crystal & space group & case & theory & remark & result \\
\hline
Mo(110) covered by half a monolayer of O in 3-fold hollow sites with (2×1) periodicity & - & band of the antisymmetric Mo-O stretch of O bonded to three Mo and Si (the higher in wavenumber of 2 such; one mode per cell) at the reacting site after the step SiMe3(NMe2) → SiMe3* + NMe2*, simulation cell of 1.1 nm² & PBEsol & such values missed their lab check in r2SCAN+rVV10; the product may have lower forms & harmonic frequency 440 cm^-1 \\
amorphous In-Ga oxide (In:Ga = 1:2) & - & O atom (bonded to 1 In and 2 Ga; to 1 In and 3 Ga without the defect; 2.80 Å from the defect) at an O vacancy with one H 3.6 Å away (charge -1; as H on metal; the missing O was bonded to 1 In and 2 Ga; the metals nearest to the vacant site are In at 1.5 Å, Ga at 1.7 Å, In at 2.5 Å, Ga at 3.0 Å and Ga at 3.3 Å) & r²SCAN & such values missed their lab check; a learned potential made the glass; metals trap two of the electrons, and in HSE06 such forms are almost never as stable as charge +1 & ¹⁷O quadrupolar coupling constant C_Q 3.97 MHz; electric field gradient asymmetry parameter 0.29 \\
Mo(110)/a-SiO₂/Mo(110) stack with 1.8 extra O atoms per nm² & - & Mo atom (bonded to 1 F at 2.14 Å and 9 Mo at 2.64 to 3.15 Å; bonded to the added F; in the electrode's outer plane) at interstitial F (1.7 Å into the amorphous SiO2 from the electrode's outer plane) in a stack & r²SCAN & one small model of the interface; the stack has a lower, rebuilt form & ground-state Bader charge of Mo 0.27 e \\
zinc oxide & - & Ga(Zn)–N(O), charge +1, spin 1/2, about Cs symmetry, nucleus: Zn with 3 O at 1.96 to 1.99 Å and 1 N at 2.00 Å, 2.0 Å from the atom with the most spin, mean of 2 alike & r²SCAN on HSE06 geometries & the isotropic part lacks core polarization & isotropic hyperfine coupling constant of ⁶⁷Zn -18.4 MHz; ⁶⁷Zn dipolar hyperfine coupling T (A∥ = a_iso + 2T) 3.03 MHz \\
Si₀.₅Ge₀.₅(100)(2×1) with two H per dimer (one on each atom) & - & etch step (*Ge)(*Si)Si(OH)2 + H2O(g) + H2O(g) → (*Si)Si(OH)3 + *GeH + H2O(g) (H2O breaking the Si-Ge back bond, with a second H2O as the proton's relay; once the site has reacted with 1 H2O), the Si whose 2.40 Å bond is severed, initially bonded to O (1.64, 1.65 Å), Si (2.36 Å) and Ge (2.40 Å), simulation cell of 1.22 nm² & r²SCAN+rVV10 & its k-points omit Γ, so the gap may be too wide; one random arrangement of the alloy & slab LUMO energy vs. vacuum after reaction, with any gas-phase product removed -3.37 eV \\
monoclinic P21/c ZrO₂ co-doped with Mg (6.25%) and W (6.25%) on the cation sublattice & - & zero stress, one Zr₂₈Mg₂W₂O₆₄ special quasirandom structure (SQS) & r²SCAN+rVV10 & not checked against measurements & smallest of the three pseudocubic lattice parameters 5.109 Å; intermediate pseudocubic lattice parameter 5.203 Å; pseudocubic long-axis length 5.274 Å \\
ordered Hf₀.₅Zr₀.₅O₂ & Pc, monoclinic & C(O)–Y(Hf), ordered alloy, lowest-energy configuration for each charge state & DD-r²SCAN & not checked against measurements & relaxation volume at charge -1, Fermi level at the top of the valence band 10.9 Å^3; relaxation volume in charge state -1 with the Fermi level at the conduction band minimum 8.7 Å^3; biaxial strain coefficient of the formation energy ((001) plane, tensile strain positive) in charge state -1, Fermi energy at the valence-band maximum -97 meV/%; slope of defect formation energy vs. tensile strain, uniaxial stress along [100], charge -1, Fermi level at the valence band edge -57 meV/% \\
α-cristobalite SiO2(101) with 4.9 single silanols per nm² & - & reaction Co(CO)3(NO) → Co(CO)2(NO)* + CO (neutral ligand's displacement), 1.63 nm² cell & HSE06-D3(BJ)//r²SCAN+rVV10 & not checked against measurements; its electronic state is in doubt & reactant adsorption energy (negative if bound) -0.51 eV; E(separated products) − E(separated reactants) 0.57 eV; energy of the adsorbed products relative to the separated reactants, before desorption 0.40 eV; product desorption energy 0.17 eV \\
clean Cu(111) & - & one impact of a neutral 25 eV Xe atom, normal incidence, impact line 0.71 Å from one top Cu atom and 1.90 Å from another top Cu atom, slab at 0 K & r²SCAN molecular dynamics & one trajectory, not a mean & final KE of the retained atoms (t = 556 fs) 2.88 eV; potential energy change at the end of the simulation (556 fs) 5.49 eV; time-integrated power lost through damping to the surrounding solid at the end of the 556 fs trajectory 13.29 eV \\
Ru(0001), with a quarter layer of O in hcp hollows (2×2) & - & C atom (in C7H9; bonded to H and 2 C, and to Ru of the surface; C-C 1.46 Å, C-surface Ru 2.15 Å) of the adsorbed product of the step Ru(EtCp)2 → Ru(EtCp)* + EtCp*, coverage 0.99 per nm² & PBEsol ΔSCF on r²SCAN+rVV10 geometries & not checked against measurements; the product may have lower forms & core-level C 1s binding-energy shift (relative to C bonded to H, 2 C and Ru in gaseous Ru(EtCp)2, the lower in binding energy of 2 such, after adding the adsorbate-free surface's work function) -0.79 eV \\
m-hafnium oxide & - & Si(Hf)–Y(Hf), spin-1/2 center with charge 0 and roughly C1 symmetry & HSE06 & a lower, rearranged state exists & net unpaired spin on all hafnium atoms combined -0.02 electrons; net unpaired spin on all oxygen atoms combined 1.02 electrons; net unpaired spin on all silicon atoms combined 0.00 electrons; net unpaired spin on all yttrium atoms combined 0.00 electrons \\
rutile (titanium dioxide) & - & Ni(Ti) defect, charge -1, spin 1/2, about C2h symmetry, nucleus: O with 2 Ti at 1.87 to 2.02 Å and 1 Ni at 1.91 Å, 1.91 Å from the atom with the most spin, mean of 4 alike & HSE06 & - & ¹⁷O principal hyperfine coupling constant (smallest in magnitude) -0.65 MHz; intermediate-magnitude principal value of the ¹⁷O hyperfine tensor -12.5 MHz; principal component of A(¹⁷O) with the largest absolute value -12.6 MHz; A_iso^core(¹⁷O) -4.96 MHz \\